Computed values

Compound, Case, Theory, Remark, ⁶⁷Zn quadrupolar coupling constant C_Q [MHz], EFG asymmetry parameter η
non-crystalline Ga-Zn oxide of metal composition Ga:Zn = 1:5, "Zn atom (bonded to 4 O at 1.89 to 2.11 Å) (the highest in coupling of 3 such), no defects, quench #3", r2SCAN, such values missed their lab check; a learned potential made the glass, 25.6, 0.40